Computed values

RuCp adsorbed on Ru(0001) precovered with 3.9 N per nm², surface cell area 1.02 nm²
functional: rev-vdW-DF2
remark: the search may have missed a lower arrangement of the layer
shortest bond from adsorbate Ru to surface Ru: 2.58 Å
r_max(Ru–C), adsorbate-internal bonds: 2.26 Å
longest carbon-carbon bond length in the adsorbate: 1.44 Å